HISS run on threefold-coordinated Si atom with one dangling bond and three Si neighbours, near the interface between HfO2 and Si(001), 0.7 Å into the Si from interface 2, the lower (001) face of Si against HfO2, total charge 0, reaction: Si-F + H2O → Si-OH + HF (remark: one path at one site in one model; an end point may not be fully relaxed; the path dips below its end; not checked against measurements) finished: relative energy of the final state (zero = neutral passivated site alone + H2O gas) = -0.30 eV
DFT (r2SCAN) run on Ge_2Si≡Ge• defect near the interface of SiO2 on unstrained Si0.25Ge0.75(001), 0.5 Å into the Si0.25Ge0.75 from interface 2, total charge 0, reaction: Ge-H + H2O → Ge-OH + H2 (remark: one path at one site in one model; the products have a lower arrangement; not checked against measurements) finished: relative energy of the final state (zero = neutral passivated site alone + H2O gas) = 0.75 eV
HISS run on Si dangling bond back-bonded to three O atoms near the SiO2/Si(001) interface, 3.1 Å into the amorphous SiO2 from interface 1, total charge 0, reaction: Si-Cl + H2O → Si-OH + HCl (remark: one path at one site in one model; the products have a lower arrangement; not checked against measurements) finished: relative energy of the final state (zero = neutral passivated site alone + H2O gas) = -0.18 eV